{"compound": "clean (100) surface of tungsten", "system": "one impact of a neutral 8 eV He atom, incident along the normal, on a line that passes 0.81 Å from W at the top and 1.67 Å from W 1.5 Å below the top, slab at 0 K", "method": "r2SCAN molecular dynamics", "remark": "one trajectory, not a mean", "greatest depth of the He (below the host's highest atom, negative above it) [Å]": -0.89, "closest approach of the projectile to any W atom [Å]": 1.32, "greatest recoil energy of any of the slab's W atoms [eV]": 0.28}